First-principles data

[r2SCAN] ZrMo3CN3 [Amm2]: ΔHf = -0.54 eV atom⁻¹
[LDA] Al3CuPt2 [#164]: ΔHf = -0.78 eV atom⁻¹
[r2SCAN+SOC] Ga4Sc3Si2 [#189]: ΔHf = -0.56 eV atom⁻¹
[LAK] Lu2RuAgC [P4/mmm]: ΔHf = -0.40 eV atom⁻¹
[r2SCAN] InCd2CuS4 [#121]: ΔHf = -0.73 eV atom⁻¹
[r2SCAN+D4] GaLiSe2 [#122]: ΔHf = -1.05 eV atom⁻¹
[LDA] Zn2HgMgO4 [#25] (remark: doubtful: it includes the strain energy of another functional's geometry): ΔHf = -1.66 eV atom⁻¹
[PET-MAD-S 1.6 (machine-learned potential)] SnPtLi2 [#216]: ΔHf = -0.70 eV atom⁻¹
[PBEsol] Ni2TaB2 [#139]: ΔHf = -0.59 eV atom⁻¹
[HSE06] V3Ti3C2N4 [#156]: ΔHf = -1.24 eV atom⁻¹
[r2SCAN] Y2PTe [R-3m]: ΔHf = -1.82 eV atom⁻¹
[r2SCAN+rVV10] InRbBr3 [#44] (remark: doubtful: it includes the strain energy of another functional's geometry): ΔHf = -1.54 eV atom⁻¹